Calculated properties

Compound; Symmetry; Method; Heat of formation [eV/atom]
orthorhombic SrAl2; Imma; r2SCAN; -0.30